Computed values

Crystal	Space group	Theory	Mean atomic volume [Å3/atom]
ordered In0.75Al0.25N	No. 8	PET-OMat-S+D3(BJ) (machine-learned potential)	14.3